Within DFT-r2SCAN, Na6CaBi2Mg2HgO12 (P2) is found to have a bulk modulus of 89 GPa. Within DFT-r2SCAN, Li2BaMg4 (I4/mmm) is found to have a bulk modulus of 22 GPa. Within DFT-r2SCAN, defect-spinel Al2S3 is found to have a bulk modulus of 79 GPa. Within r²SCAN+rVV10, K3SbSeS3 (R3c) is found to have a bulk modulus of 19 GPa.